Computed values

r2SCAN gives Lu2W3O12 (space group R-3c) a calculated band-gap energy of 5.1 eV.
HSE06 gives CdTe2 (space group Pa-3) a calculated E_g^dir of 1.30 eV.